- amorphous InGaZnO4 of low density (5.53 g/cm³), O atom (neighbours Ga at 1.84 Å (which has 3 O), Zn at 1.95 Å (4 O), In at 2.16 Å (6 O); 3.06 Å from the defect) at an O vacancy (charge 0; the missing O was bonded to 1 In, 2 Ga and 1 Zn; nearest metals Ga at 1.7 Å, Zn at 1.8 Å, In at 2.4 Å, Ga at 2.5 Å and Ga at 3.4 Å), 1 eV broadening, energy scale calibrated to ZnO's measured peak: r2SCAN with half a core hole (remark: such values missed their lab check; a learned potential made the glass) O K-edge absorption onset at a cross section of 0.25 Mb 530.96 eV, spectral centroid Ec of the oxygen K-edge absorption in the range 528 to 548 eV 539.03 eV, energy of the 1st of 3 peaks in the oxygen K-edge X-ray absorption spectrum 532.7 eV, photon energy of O K-edge absorption peak 2 of 3 537.2 eV, energy of the 3rd of 3 absorption maxima at the oxygen K edge 541.6 eV